Calculated properties

RuCoAl2 (P4/mmm) was studied in PET-OMat-S (machine-learned potential), where its shear modulus (Hill average) equals 102.1 GPa, its Young's modulus (Hill average) equals 257.6 GPa, its elastic constant C11 equals 275.9 GPa, its elastic constant C12 equals 118.3 GPa, its elastic constant C13 equals 133.9 GPa and its elastic constant C33 equals 303.9 GPa.
Within GGA-PBEsol, In2Al2As3Sb (Amm2) is found to have a shear modulus (Hill average) of 29.42 GPa, a Young's modulus (Hill average) of 75.59 GPa, a highest zone-centre vibration of the computed cell of 341.9 cm⁻¹, a Poisson's ratio (Hill average) of 0.285, a Vickers hardness (empirical estimate) of 4.442 GPa and a longitudinal speed of sound in a polycrystal of 4.488 km/s.
CuZnS2 (P3m1) was studied in PET-MAD-S 1.6 (machine-learned potential), where its shear modulus (Hill average) equals 26.21 GPa, its Young's modulus (Hill average) equals 70.96 GPa, its elastic constant C11 equals 119.4 GPa, its elastic constant C12 equals 66.21 GPa, its elastic constant C13 equals 54.53 GPa and its elastic constant C33 equals 137.6 GPa.
Within PET-OMat-S (machine-learned potential), ordered AlP0.2As0.8 (R3m) is found to have a shear modulus (Hill average) of 41.05 GPa, a Young's modulus (Hill average) of 103.0 GPa, an elastic constant C11 of 132.1 GPa, an elastic constant C12 of 43.09 GPa, an elastic constant C13 of 34.66 GPa and an elastic constant C33 of 141.5 GPa.
Ti6CN5 (C2/m) was studied in PET-OMat-S (machine-learned potential), where its shear modulus (Hill average) equals 166.4 GPa, its Young's modulus (Hill average) equals 414.0 GPa, its Poisson's ratio (Hill average) equals 0.244, its longitudinal speed of sound in a polycrystal equals 9.670 km/s, its transverse speed of sound in a polycrystal equals 5.628 km/s and its elastic Debye temperature equals 870.9 K.
LaYLuScO6 (R3) was studied in SevenNet-l3i5 (machine-learned potential), where its shear modulus (Hill average) equals 56.07 GPa, its Young's modulus (Hill average) equals 144.4 GPa, its elastic constant C11 equals 230.2 GPa, its elastic constant C12 equals 91.84 GPa, its elastic constant C13 equals 56.53 GPa and its elastic constant C33 equals 171.9 GPa.
ScInO3 (R32) was studied in SevenNet-l3i5 (machine-learned potential), where its shear modulus (Hill average) equals 64.43 GPa, its Young's modulus (Hill average) equals 170.8 GPa, its elastic constant C11 equals 268.3 GPa, its elastic constant C12 equals 141.3 GPa, its elastic constant C13 equals 111.7 GPa and its elastic constant C33 equals 218.8 GPa.
Within MACE-MPA-0 (machine-learned potential), Hf8BN3O4 (R-3m) is found to have a shear modulus (Hill average) of 89.33 GPa, a Young's modulus (Hill average) of 235.3 GPa, an elastic constant C11 of 336.4 GPa, an elastic constant C12 of 156.5 GPa, an elastic constant C13 of 155.5 GPa and an elastic constant C33 of 321.5 GPa.
ordered Sc2In0.5Ga0.5 (P-6m2) was studied in MACE-MPA-0 (machine-learned potential), where its shear modulus (Hill average) equals 40.95 GPa, its Young's modulus (Hill average) equals 102.3 GPa, its elastic constant C11 equals 115.6 GPa, its elastic constant C12 equals 54.84 GPa, its elastic constant C13 equals 35.60 GPa and its elastic constant C33 equals 129.7 GPa.
TiMoN2O2 (C2/m) was studied in GGA-PBEsol, where its shear modulus (Hill average) equals 66.50 GPa, its Young's modulus (Hill average) equals 178.2 GPa, its Poisson's ratio (Hill average) equals 0.339, its longitudinal speed of sound in a polycrystal equals 7.755 km/s and its transverse speed of sound in a polycrystal equals 3.823 km/s.
Within PET-OMAD-S (machine-learned potential), ordered PbS0.8Se0.2 (Immm) is found to have a shear modulus (Hill average) of 24.39 GPa, a Young's modulus (Hill average) of 63.36 GPa, a Poisson's ratio (Hill average) of 0.299, a longitudinal speed of sound in a polycrystal of 3.289 km/s, a transverse speed of sound in a polycrystal of 1.762 km/s and an elastic Debye temperature of 197.1 K.
ordered Sn0.2Si0.3Ge0.5 (Imm2) was studied in AM05, where its shear modulus (Hill average) equals 46.10 GPa, its Young's modulus (Hill average) equals 111.7 GPa, its Poisson's ratio (Hill average) equals 0.212 and its Vickers hardness (empirical estimate) equals 6.962 GPa.
Within GFN1-xTB (tight binding), Al3InGa2P3As3 (Cm) is found to have a shear modulus (Hill average) of 28.62 GPa, a Young's modulus (Hill average) of 74.47 GPa, a highest zone-centre vibration of the computed cell of 390.7 cm⁻¹, an energy of mixing from AlGaPAs and AlInPAs in the R3m structure of -41.91 meV/atom, a Poisson's ratio (Hill average) of 0.301 and a Vickers hardness (empirical estimate) of 4.322 GPa.
Ni2PAsS2 (P21) was studied in PET-OMat-S (machine-learned potential), where its shear modulus (Hill average) equals 60.21 GPa and its Young's modulus (Hill average) equals 151.8 GPa.
Cs5Sr2Sb3 (I4/mmm) was studied in PET-OMat-S+D3(BJ) (machine-learned potential), where its shear modulus (Hill average) equals 8.54 GPa, its Young's modulus (Hill average) equals 21.74 GPa, its elastic constant C11 equals 26.78 GPa, its elastic constant C12 equals 11.81 GPa, its elastic constant C13 equals 9.59 GPa and its elastic constant C33 equals 27.74 GPa.
Within SevenNet-0+D3(BJ) (machine-learned potential), BiSbSe2Te (R3m) is found to have a shear modulus (Hill average) of 14.95 GPa, a Young's modulus (Hill average) of 40.39 GPa, an elastic constant C11 of 69.21 GPa, an elastic constant C12 of 34.95 GPa, an elastic constant C13 of 35.45 GPa and an elastic constant C33 of 56.54 GPa.
ordered CdSe0.5S0.5 (P-4m2) was studied in GGA-PBEsol, where its shear modulus (Hill average) equals 16.32 GPa, its Young's modulus (Hill average) equals 44.69 GPa, its energy of mixing from CdSe and CdS in the F-43m structure equals 5.754 meV/atom, its Poisson's ratio (Hill average) equals 0.369, its longitudinal speed of sound in a polycrystal equals 3.863 km/s and its transverse speed of sound in a polycrystal equals 1.761 km/s.
Zr4AlPb (P-6m2) was studied in SevenNet-0 (machine-learned potential), where its shear modulus (Hill average) equals 16.43 GPa, its Young's modulus (Hill average) equals 46.51 GPa, its elastic constant C11 equals 119.8 GPa, its elastic constant C12 equals 101.4 GPa, its elastic constant C13 equals 53.00 GPa and its elastic constant C33 equals 169.4 GPa.
Within MACE-MPA-0 (machine-learned potential), Hf2ZrVN4 (Cmmm) is found to have a shear modulus (Hill average) of 119.1 GPa, a Young's modulus (Hill average) of 306.6 GPa, a highest zone-centre vibration of the computed cell of 506.4 cm⁻¹, an energy of mixing from Hf3VN4 and Zr3VN4 in the Cmmm structure of -4.555 meV/atom, a Poisson's ratio (Hill average) of 0.287 and a longitudinal speed of sound in a polycrystal of 6.216 km/s.
Al3PAsSb (P3m1) was studied in GGA-PBEsol, where its shear modulus (Hill average) equals 36.37 GPa, its Young's modulus (Hill average) equals 92.56 GPa, its elastic constant C11 equals 122.3 GPa and its elastic constant C12 equals 42.37 GPa.
BaSrTiSnO6 (I-4) was studied in SevenNet-l3i5+D3(BJ) (machine-learned potential), where its shear modulus (Hill average) equals 84.38 GPa, its Young's modulus (Hill average) equals 214.8 GPa, its highest zone-centre vibration of the computed cell equals 778.4 cm⁻¹, its Poisson's ratio (Hill average) equals 0.273, its longitudinal speed of sound in a polycrystal equals 6.640 km/s and its transverse speed of sound in a polycrystal equals 3.712 km/s.
Within GGA-PBEsol, Ga3AsP2O12 (C2) is found to have a shear modulus (Hill average) of 24.36 GPa, a Young's modulus (Hill average) of 59.71 GPa, a highest zone-centre vibration of the computed cell of 1149 cm⁻¹, an energy of mixing from GaPO4 and GaAsO4 in the P3121 structure of 1.114 meV/atom, a Poisson's ratio (Hill average) of 0.226 and a longitudinal speed of sound in a polycrystal of 4.287 km/s.
In2Ga3AlN6 (P3m1) was studied in PET-OMat-S (machine-learned potential), where its shear modulus (Hill average) equals 84.00 GPa, its Young's modulus (Hill average) equals 211.9 GPa, its elastic constant C11 equals 261.7 GPa, its elastic constant C12 equals 91.90 GPa, its elastic constant C13 equals 76.89 GPa and its elastic constant C33 equals 318.2 GPa.
cubic indium nitride was studied in GFN1-xTB (tight binding), where its shear modulus (Hill average) equals 30.63 GPa, its Young's modulus (Hill average) equals 81.21 GPa, its elastic constant C11 equals 110.5 GPa, its elastic constant C12 equals 61.13 GPa, its elastic constant C44 equals 35.41 GPa and its Poisson's ratio (Hill average) equals 0.326.